crystal & space group & system & functional & result \\
\hline
orthorhombic HfWSi & Pnma, orthorhombic & Ta replacing Hf, 1/8 substitution & optB88-vdW & density of states N(E) averaged over approximately E$_{F}$ ± 0.4 eV 0.430 states/eV per atom \\
tetragonal TaMo$_{8}$ & I4/mmm, tetragonal & Pb replacing Mo (next to 6 Mo and 2 Ta), 1/24 substitution & DFT (PBEsol) & density of states N(E) averaged over approximately E$_{F}$ ± 0.4 eV 0.614 states/eV per atom \\
monoclinic Hf$_{3}$ZrSe$_{6}$Te$_{2}$ & Cm, monoclinic & - & rVV10 & density of states N(E) averaged over approximately E$_{F}$ ± 0.4 eV 0.192 states/eV per atom \\
triclinic Zr$_{7}$C$_{2}$N$_{5}$ & P$\bar{1}$, triclinic & neutral N antisite on the C site, simulation box of 28 atoms & DFT (PBEsol) & density of states N(E) averaged over approximately E$_{F}$ ± 0.4 eV 0.297 states/eV per atom \\
orthorhombic Mg$_{2}$ScPd & Cmcm, orthorhombic & Ca replacing Mg, 1/12 substitution & hybrid DFT (HSE06) & density of states N(E) averaged over approximately E$_{F}$ ± 0.4 eV 0.521 states/eV per atom \\
rhombohedral V$_{2}$CoNiSi$_{2}$ & R$\bar{3}$m, rhombohedral & - & DFT (r2SCAN) & density of states N(E) averaged over approximately E$_{F}$ ± 0.4 eV 0.705 states/eV per atom; spin polarization near E$_{F}$ 12.53 %; largest local magnetic moment (spin contribution) 0.943 μ_B \\
trigonal Ir$_{3}$Co$_{5}$Ni$_{2}$ & P3m1, trigonal & Au replacing Ir (next to 9 Ir and 3 Ni), 11.1% Au-doped & DFT (r2SCAN) & density of states N(E) averaged over approximately E$_{F}$ ± 0.4 eV 0.944 states/eV per atom; spin polarization near E$_{F}$ -41.52 %; net μ$_{spin}$ per cell 35.56 μ_B; largest local magnetic moment (spin contribution) 2.076 μ_B \\
D022 vanadium trialuminide & - & Mn replacing Al (site 1 of 2), 3.7% Mn-doped & PBEsol+SOC & density of states N(E) averaged over approximately E$_{F}$ ± 0.4 eV 0.399 states/eV per atom; net μ$_{spin}$ per cell 4.171 μ_B; largest local magnetic moment (spin contribution) 3.080 μ_B; max. abs. orbital moment on a single atom 0.023 μ_B \\